DFT results

| Crystal | Space group | Theory | Remark | Highest phonon wavenumber at q = 0 (without LO–TO splitting) [cm-1] |
|---|---|---|---|---|
| Mg2SnSiN4 | I-42m | PET-OMat-S+D3(BJ) (machine-learned potential) | without LO-TO splitting | 780 |
| W (tungsten) | #191 | HSE06 hybrid DFT | without LO-TO splitting | 157 |
| MgYAlSi2 | #156 | r2SCAN meta-GGA | without LO-TO splitting | 367 |
| C3S2 (carbon subsulfide) | #64 | optPBE-vdW | without LO-TO splitting | 2138 |
| Rb5AgSOTe | #99 | r2SCAN meta-GGA | without LO-TO splitting | 545 |
| Sc2Co2MnFeGe4 | #21 | MACE-MPA-0 (machine-learned potential) | not the ground state; without LO-TO splitting | 292 |
| InGa3Sb4 | #38 | r2SCAN meta-GGA | without LO-TO splitting | 212 |
| MgCu2SnSe3Te | #8 | r2SCAN meta-GGA | without LO-TO splitting | 289 |